Calculations on an In atom (neighbours O at 2.11, 2.11, 2.14 and 2.19 Å; H at 1.88 Å; nearest metal Zn at 2.88 Å; 1.88 Å from the defect) at interstitial H (charge -1; as H on metal; nearest metals In at 1.9 Å, Zn at 2.0 Å, In at 2.2 Å, In at 3.2 Å and In at 3.2 Å) in amorphous In-Zn mixed oxide with a molar In-to-Zn ratio of 1:2 with LAK ΔSCF on r2SCAN geometries (remark: not checked against measurements; a learned potential made the glass; usually not the lowest form at this charge; without the cell's charged background, about 0.2 eV higher per unit of positive charge) yield an In 3d chemical shift in binding energy, referenced to the average of all In sites in the defect-free film of -0.21 eV.